Task: estimate the HSE06-D3(BJ)//r2SCAN+rVV10 result for the reaction GeH4(g) → GeH3* + H* (dissociative adsorption; GeH3 goes to the N atom and H to the Al atom) at two bonded surface atoms (bare Al and bare N) on adsorbate-free AlN(11-20) (cell area 1.07 nm²) (remark: not checked against measurements).
Answer: pre-reaction adsorption energy (negative = energetically favorable) -0.74 eV, reaction energy relative to the separated reactants -1.36 eV and reaction energy referenced to the separated reactants, for the most favorable site found -1.81 eV

Q: What does DFT-r2SCAN give for a gallium–zirconium defect pair (Ga<sub>Al</sub>–Zr<sub>Al</sub>) in corundum (Al<sub>2</sub>O<sub>3</sub>) (charge +1, atom: Ga with 6 O at 1.88 to 2.10 Å, part of the defect)?
A: The net Bader charge on Ga in the ground state is 1.97 e.

Q: What does DD-r2SCAN give for Co on B's site in BN (F-43m) (net spin 2 μB at charge 0 and 3 μB at charge -1) (remark: such values missed their lab check)?
A: The vertical emission energy for radiative electron capture at charge state 0 is 3.78 eV, the E<sub>abs</sub> for electron photoemission to the conduction band from q = -1 (vertical) is 4.87 eV, the vertical optical emission energy, defect to valence band, charge -1 before capture is 1.81 eV and the vertical photoionisation energy for hole release from charge state 0 is 2.90 eV.

Q: What does HSE06 on r2SCAN geometries give for an O atom (bonded to 1 Ga and 3 Zn; 3.12 Å from the defect) at an O vacancy holding one H (charge +1; as H on metal; the missing O was bonded to 1 Ga and 2 Zn; nearest metals Zn at 1.7 Å, Zn at 2.0 Å, Ga at 2.9 Å, Ga at 3.0 Å and Ga at 3.4 Å) in non-crystalline Ga-Zn oxide of metal composition Ga:Zn = 1:1 (remark: such values missed their lab check; a learned potential made the glass)?
A: The ¹⁷O NMR quadrupolar coupling parameter C_Q is 3.28 MHz.

Q: What does RPBE on rescaled r2SCAN geometries give for an interstitial carbon atom (C<sub>i</sub>) in trigonal V<sub>2</sub>N (vanadium nitride) (#162) (p(CH<sub>4</sub>) = p(H<sub>2</sub>) = 1 bar, assuming no compound formation) (remark: not checked against measurements; the lowest interstitial has a host atom off its site, which may take a high barrier to reach; in the undisturbed crystal it would dissolve less, bind to vacancies more strongly and perhaps move faster; beyond the dilute limit, so only a formal value)?
A: The log10 of the carbon solubility (atoms per host atom) at 800 °C is 0.4.

Task: estimate the DFT (LDA) result for Sc,V-codoped polar orthorhombic HfO<sub>2</sub> (Pca2₁) with 6.25% Sc and 6.25% V on the cation sites (unstressed, a single quasi-random Hf<sub>28</sub>Sc<sub>2</sub>V<sub>2</sub>O<sub>64</sub> supercell, uniform P reversal in which polar and spacer layers trade places) (remark: not checked against measurements; another path to the same state is lower).
Answer: energy barrier to polarisation reversal, ΔE<sub>b</sub> 91.0 meV per formula unit

Task: estimate the r2SCAN with HSE06 band edges result for a cerium-for-yttrium substitution (Ce<sub>Y</sub>) in YAG (Al<sub>5</sub>Y<sub>3</sub>O<sub>12</sub>) (remark: less sure for a partly filled d or f shell; the host's gap may be too narrow; not checked against measurements).
Answer: (+/0) level relative to the valence band maximum 3.46 eV and (+/0) level's depth below the conduction band minimum 2.79 eV
As measured, Al5Y3O12 (garnet, Ia-3d) has a defect level above the valence band of 2.4 eV (for Ce, deep donor (0/+), Ce3+/Ce4+, on Y site, photoconductivity onset) and a defect level above the valence band of 2.4 eV (for Ce, deep donor (0/+), Ce3+/Ce4+, Y site, photoconductivity onset).

Task: estimate the r2SCAN ΔSCF on r2SCAN+rVV10 geometries result for a C atom (in C2H6GaO; bonded to 3 H and C) of the adsorbed product of the step O-GaEt2* + H2O → O-GaEt(OH)* + C2H6 (earlier: GaEt3 binds at O-H and loses Et as C2H6) on hydroxylated (111) surface of bixbyite-type In<sub>2</sub>O<sub>3</sub> with a bridging OH coverage of 3.4 nm⁻² (surface coverage 0.56 nm⁻²) (remark: its lab check passed, but had no case like this; the product may have lower forms).
Answer: C 1s binding energy (referenced to the vacuum level of the adsorbate-free surface, calibrated to one measured line) 289.00 eV

Q: What does harmonic transition-state theory on r2SCAN+rVV10//rev-vdW-DF2 give for the surface reaction SiHCl<sub>3</sub>_ad → SiHCl<sub>2</sub>_ad + Cl_ad on Si-terminated NbSi<sub>2</sub>(10-12) in the presence of 5.2 coadsorbed I per nm² (supercell area of 1.53 nm²) (remark: the same calculation in rev-vdW-DF2 missed its lab check on clean surfaces' barriers)?
A: The log10 of the backward rate constant in site⁻¹ s⁻¹ at 300 °C and unit coverages is -7.1 and the log10(reaction probability per collision from the gas) at 300 °C, site blocking by the layer ignored is -14.7.

Task: estimate the DFT-HSE06 result for an interstitial nitrogen atom (N<sub>i</sub>) in tetragonal ordered AlSb<sub>0.5</sub>As<sub>0.5</sub> (#115) (ordered phase of the alloy) (remark: a lower state may be missing; spin-orbit coupling matters here, and is left out; this method missed its lab check).
Answer: (+/0) level relative to the valence band maximum 0.35 eV, (+/0) level's depth below the conduction band minimum 0.99 eV, (0/2−) level relative to the valence band maximum 0.97 eV, (0/2−) level's depth below the conduction band minimum 0.37 eV, (2−/3−) level relative to the valence band maximum 0.99 eV and (2−/3−) level's depth below the conduction band minimum 0.35 eV

Q: What does RPBE//rev-vdW-DF2 give for the reaction H2O2* → 2 OH* on Ir(111) precovered with 2.9 PF3 per nm² (1.03 nm² cell)?
A: The activation energy (E<sub>a</sub>) relative to the adsorbed reactant state is 0.08 eV, the reverse reaction barrier with respect to separately adsorbed products is 1.96 eV and the TS energy shift, covered minus clean surface, gas-referenced is -0.03 eV.

Task: estimate the r2SCAN ΔSCF on HSE06 geometries result for an In atom (bonded to 6 O at 2.07 to 2.38 Å; 3.4 Å from the defect's centre; 0.1 Å into the amorphous InGaZnO4 from the interface) at an O vacancy with added H and F (charge +2; 0.9 Å into the amorphous InGaZnO4 from the interface) in a stack of amorphous SiO2 on amorphous InGaZnO4 (model 2) (remark: atoms' shifts narrowly missed their lab check; one small model of the interface).
Answer: In 3d core-electron binding energy shift (ΔCEBE), zeroed at the interior average of the amorphous InGaZnO<sub>4</sub> film without the defect 0.75 eV

Q: What does rev-vdW-DF2 give for atomic Zn adsorbed on Rh(111) precovered with 15.9 Zn per nm² (1.01 nm² cell) (remark: this method missed its lab check on clean surfaces)?
A: The adsorption energy E<sub>ads</sub> (negative = bound) is -0.43 eV and the shift in adsorption energy vs. the clean surface (positive if weaker) is 1.26 eV.

Task: estimate the RPBE on r2SCAN geometries result for iron diffusion via vacancies in orthorhombic Ni<sub>2</sub>Si (nickel silicide) (#62) (Ni-site species + V_Ni pair, cell setting with b < a < c) (remark: not checked against measurements; activation energies built on it missed their lab check).
Answer: migration barrier E<sub>m</sub> (∥ [010]) 1.07 eV, upper-bound migration barrier for diffusion in the (100) plane 1.37 eV, upper-bound activation energy for migration in three dimensions 1.67 eV and energy of the highest solute–vacancy exchange transition state above the lowest-energy solute–vacancy pair 1.07 eV

Task: estimate the ωB97M-V/SMD//B3LYP-D4 result for OH⁻ cleavage of the Si-O bond in SiH(GeH<sub>3</sub>)<sub>2</sub>-OH, a cluster model of SiGe, in aqueous solution (extra explicit waters: 3, etchant: 1 M, mechanism: associative) (remark: this method missed its lab check).
Answer: Gibbs free energy barrier at 25 °C (largest rise from the reactants or any preceding minimum) 54.6 kJ/mol, base-10 logarithm of the per-bond Eyring rate in s⁻¹ at 25 °C and an etchant concentration of 1 mol L⁻¹ 3.2 and dilute-limit log k at 25 °C (k = second-order Eyring rate constant per bond in M⁻¹ s⁻¹) 6.2

Q: What does r2SCAN+rVV10 give for the reaction Ga(CH3)3(g) + H* → Ga(CH3)2* + CH4(g) (exchange with a surface group; the molecule's C atom bonds to the surface group's H atom, and the rest of the molecule stays on the surface) at a surface N adatom on H-terminated GaN(0001)-(2×2) with N adatoms (1.05 nm² supercell) (remark: not checked against measurements; a lower path may exist)?
A: The activation energy from the adsorbed state is 1.11 eV and the overall kinetic barrier for reaction and desorption (largest cumulative climb between any state and a later one) is 1.11 eV.

Q: What does DFT-r2SCAN give for Cr on Al's site in IrAl (Pm-3m)?
A: The QTAIM atomic charge q(Cr) is 1.01 e, the Cr magnetic moment is 3.04 Bohr magnetons, the defect relaxation volume is 1.4 Å3, the d<sub>min</sub>(Cr-Ir) is 2.62 Å and the d<sub>min</sub>(Cr-Al) is 2.97 Å.

Q: What does r2SCAN on r2SCAN+rVV10 geometries give for a surface Ta atom (bonded to 10 Ta, and to O of the adsorbate; 0.1 Å above the adsorbate-free surface's top heavy atom; Ta-Ta 2.76 to 3.51 Å, Ta-adsorbate O 2.44 Å) beside intact adsorbed hexafluoroacetylacetone (enol) on adsorbate-free Ta(110) (surface coverage 0.81 nm⁻²)?
A: The Ta Bader charge (ground state) is -0.01 e and the q<sub>Bader</sub>(Ta) with the core hole (hole charge included) is -0.66 e.

Task: estimate the LAK on r2SCAN geometries result for an In atom (bonded to 5 O; to 4 O without the defect; 3.90 Å from the defect) at an O vacancy holding one H (charge -1; as H on metal; the missing O was bonded to 2 In and 2 Ga; nearest metals Ga at 1.8 Å, In at 2.3 Å, In at 2.6 Å, Ga at 3.4 Å and Ga at 3.5 Å) in amorphous In-Ga oxide (In:Ga = 3:1) (remark: such values missed their lab check, which had only other elements; a learned potential made the glass; the structure isn't a minimum in HSE06; it may ionize in a larger cell; metals trap two of the electrons, and in HSE06 such forms are almost never as stable as charge +1; includes a lasting rearrangement of the glass).
Answer: ¹¹⁵In quadrupolar coupling constant C_Q -148 MHz

Q: What does DFT-HSE06 give for a Si vacancy near the SiO<sub>2</sub> interface with fully relaxed (001)-oriented Si<sub>0.25</sub>Ge<sub>0.75</sub> (1.0 Å into the Si0.25Ge0.75 from interface 1, at a site bonded to 1 Ge + 1 O + 2 Si) (remark: one site in one model; a nearby site is lower; a lower state of another sort isn't counted; includes a wider rearrangement of the stack; its rebonding leaves an atom further out short of a bond; this method missed its lab check)?
A: The E<sub>t</sub> − E<sub>v</sub> (0/-1), Si<sub>0.25</sub>Ge<sub>0.75</sub> is 0.24 eV, the conduction band minimum of Si<sub>0.25</sub>Ge<sub>0.75</sub> minus the (0/-1) charge transition level is 0.60 eV, the thermodynamic charge-state transition energy (0/-1) measured from the valence band top of amorphous SiO<sub>2</sub> is 4.59 eV and the E<sub>C</sub> − E<sub>t</sub> (0/-1, a-SiO<sub>2</sub>) is 2.88 eV.

Task: estimate the HSE06 at r2SCAN's lattice result for an interstitial nitrogen atom (N<sub>i</sub>) in cubic C (#227) (charge -1, C2v symmetry, local vibrational mode: the highest of 2, mainly a stretch of C-N).
Answer: harmonic wavenumber 1885 cm^-1

Q: What does r2SCAN+rVV10 give for one Zr atom on free-standing monolayer 1H-MoTe2 with two Te vacancies, one in each face and as close as they can be (where it lands)?
A: The electrons lost by Zr according to Bader charge analysis is 1.16 e, the Hirshfeld magnetic moment of Zr is 0.00 Bohr magnetons, the net spin moment is 0.0 Bohr magnetons and the d<sub>min</sub>(Zr–Mo) is 2.64 Å.

Q: What does transition-state theory with Eckart tunneling on PBE0-D3(BJ)//ωB97X-D3(BJ) give for the gas-phase abstraction Ru(cod)(CO)3 + CH3 → Ru(cyclo[CH2CH2CHCHCH2CHCHCH])(CO)3 + CH4 (cod: 1,5-cyclooctadiene) (remark: not checked against measurements)?
A: The common logarithm of the high-pressure limiting rate coefficient in cm³ molecule⁻¹ s⁻¹ at 100 °C is -15.1, the common logarithm of the high-pressure limiting rate coefficient in cm³ molecule⁻¹ s⁻¹ at 200 °C is -14.7, the common logarithm of the high-pressure limiting rate coefficient in cm³ molecule⁻¹ s⁻¹ at 300 °C is -14.5 and the common logarithm of the high-pressure limiting rate coefficient in cm³ molecule⁻¹ s⁻¹ at 400 °C is -14.3.

Task: estimate the r2SCAN on HSE06 geometries result for an antimony-for-hafnium substitution (Sb<sub>Hf</sub>) in hafnon (HfSiO<sub>4</sub>) (charge -2, spin 1/2, about D2d symmetry, nucleus: Si with 4 O at 1.61 to 1.65 Å, 3.03 Å from the atom with the most spin, mean of 2 alike) (remark: this charge is never the stable one).
Answer: local spin population from Voronoi analysis 0.011 electrons